With PBEsol+SOC, we obtain for AlCaBa$_2$ (P4/mmm, tetragonal) (at the lattice parameters of Sr$_2$CaAl) (remark: doubtful) a ⟨v$_F$⟩ of 2.834 10⁵ m/s.

With HSE06 hybrid DFT, we obtain for TaPt (Pmma) a ⟨v$_F$⟩ of 4.712 10⁵ m/s, a Voigt–Reuss–Hill shear modulus of 91.53 GPa, a modulus of elasticity (Hill average) of 246.6 GPa, an isotropic Poisson ratio (VRH) of 0.347, a speed of sound (longitudinal, polycrystalline) of 4.487 km s⁻¹ and a transverse wave speed c$_T$ in a polycrystalline solid of 2.172 km s⁻¹.

With r2SCAN meta-GGA, we obtain for Ga$_2$IrRu (Fm-3m, cubic) (remark: doubtful) a ⟨v$_F$⟩ of 8.646 10⁵ m/s.

With DFT-LDA, we obtain for TiS (P63/mmc) (-2.4% biaxial strain in the (10-10) plane) a ⟨v$_F$⟩ of 2.961 10⁵ m/s, a strain energy of 15.95 meV atom⁻¹ and an average in-plane stress (tensile positive) of -7.793 GPa.

With HSE06 hybrid DFT, we obtain for Pd$_2$Ta (Immm, orthorhombic) (biaxially strained by +2.4% in the (001) plane) a ⟨v$_F$⟩ of 5.849 10⁵ m/s, a strain energy of 19.57 meV atom⁻¹ and an average in-plane stress (tensile positive) of 8.194 GPa.

Calculations on Zn$_2$InZr (P4/mmm, tetragonal) with r2SCAN-L (remark: doubtful) yield a ⟨v$_F$⟩ of 6.020 10⁵ m/s.

Calculations on RuCrNb$_2$ (Fm-3m, cubic) with r2SCAN meta-GGA (remark: doubtful) yield a ⟨v$_F$⟩ of 4.048 10⁵ m/s.

Calculations on AgZn (P4/nmm, tetragonal) with rev-vdW-DF2 (remark: doubtful) yield a ⟨v$_F$⟩ of 11.46 10⁵ m/s.

Calculations on ScSr$_2$ (I4/mmm, tetragonal) with DFT-LDA yield a ⟨v$_F$⟩ of 1.288 10⁵ m/s, a Voigt–Reuss–Hill shear modulus of 13.52 GPa, a modulus of elasticity (Hill average) of 34.28 GPa, a C$_{11}$ of 39.14 GPa, a C$_{12}$ of 15.25 GPa and a C$_{13}$ of 21.17 GPa.

With r2SCAN+rVV10, we obtain for PbSnIn$_2$ (I-4m2, tetragonal) (+1% strain applied along the [010] axis) (remark: doubtful) a ⟨v$_F$⟩ of 10.13 10⁵ m/s.

Calculations on GaRe$_3$ (Fm-3m, cubic) (at the lattice parameters of Mn$_3$Ga) with DFT-LDA (remark: doubtful) yield a ⟨v$_F$⟩ of 4.329 10⁵ m/s.

Calculations on Ti2Rh (I4/mmm) (-1.2% biaxial strain in the (001) plane) with DFT (PBEsol) yield a ⟨v$_F$⟩ of 4.320 10⁵ m/s, a strain energy of 4.058 meV atom⁻¹ and an average in-plane stress (tensile positive) of -3.667 GPa.

Calculations on CoW (Pm-3m) with r2SCAN meta-GGA (remark: not the ground state; doubtful) yield a ⟨v$_F$⟩ of 4.987 10⁵ m/s.

With r2SCAN+rVV10, we obtain for PtNiCu2 (P4/mmm) (remark: doubtful) a ⟨v$_F$⟩ of 2.744 10⁵ m/s.

With LAK, we obtain for CrB-type ZrSi (biaxially strained by +3% in the (010) plane) (remark: doubtful) a ⟨v$_F$⟩ of 4.086 10⁵ m/s.

Calculations on MgAgSr$_2$ (P4/mmm, tetragonal) (at the lattice parameters of Sr$_2$AgZn) with r2SCAN meta-GGA (remark: doubtful) yield a ⟨v$_F$⟩ of 4.357 10⁵ m/s.

Calculations on Al2Y (I4/mmm) with optB88-vdW (remark: doubtful) yield a ⟨v$_F$⟩ of 4.945 10⁵ m/s.

With HSE06 hybrid DFT, we obtain for CdZn$_3$ (R-3m, rhombohedral) (at the lattice parameters of Zn$_3$In) (remark: doubtful) a ⟨v$_F$⟩ of 10.79 10⁵ m/s.

Calculations on VWNbRu (F-43m) with DFT-LDA (remark: doubtful) yield a ⟨v$_F$⟩ of 2.919 10⁵ m/s.

Calculations on InAgCa$_2$ (P4/mmm, tetragonal) with HSE06 hybrid DFT (remark: doubtful) yield a ⟨v$_F$⟩ of 6.194 10⁵ m/s.

Calculations on TiWTa$_2$ (Fm-3m, cubic) with LDA+SOC (remark: doubtful) yield a ⟨v$_F$⟩ of 4.682 10⁵ m/s.

With r2SCAN+rVV10, we obtain for L12 Pt$_3$V (-1.5% strain applied along the [001] axis) (remark: doubtful) a ⟨v$_F$⟩ of 2.925 10⁵ m/s.

Calculations on PdRuSc$_2$ (P4/mmm, tetragonal) with HSE06 hybrid DFT (remark: doubtful) yield a ⟨v$_F$⟩ of 7.027 10⁵ m/s.

With r2SCAN meta-GGA, we obtain for InCd$_2$Ca (Fm-3m, cubic) (at the lattice parameters of CaAg$_2$In) (remark: doubtful) a ⟨v$_F$⟩ of 10.85 10⁵ m/s.